Calculated properties

luzonite Ga3AlAs4 [P-43m], C on Ga's site, an ordered alloy
functional: HSE06
distance from the C atom to its nearest neighbour, As (charge +1): 2.09 Å
displacement of the C atom from the lattice site (charge +1): 0.02 Å
distance from the C atom to its nearest neighbour, As (charge 0): 2.13 Å
displacement of the C atom from the lattice site (charge 0): 0.01 Å
distance from the C atom to its nearest neighbour, As (charge -1): 1.98 Å
displacement of the C atom from the lattice site (charge -1): 1.07 Å